DFT results

[DD-RSH-CAM + a hydrogenic model with r2SCAN's band mass] ZnO, Bi-on-Zn substitution (Bi(Zn)) (remark: spin-orbit coupling matters here, and is left out; the host's gap may be too wide): (+1/0) CTL above the VBM = 3.91 eV, donor ionization energy (+1/0) = 0.03 eV
[HSE06 + a hydrogenic model with r2SCAN's band mass] cubic SrTiO3 in Pm-3m, C on Sr's site (remark: the host's gap is unsure): (+2/+1) CTL above the VBM = 3.33 eV, (+2/+1) CTL below the CBM = 0.00 eV, (+1/0) CTL above the VBM = 3.33 eV, donor ionization energy (+1/0) = 0.00 eV
[HISS] alpha-Al2O3 in R-3c, Se on O's site, net spin 0 μB at charge +4 and 1 μB at charge +3 (remark: it has rearranged away from the named sites; one charge is never the lowest (negative U); an unsure charge correction; this method missed its lab check): (+4/+3) CTL above the VBM = 3.96 eV, (+4/+3) CTL below the CBM = 5.49 eV
[HSE06] ferroelectric orthorhombic ZrO2, P-on-Zr substitution (P(Zr)) (remark: the host's gap may be too narrow; this method missed its lab check): (+1/-1) CTL above the VBM = 3.49 eV, (+1/-1) CTL below the CBM = 2.04 eV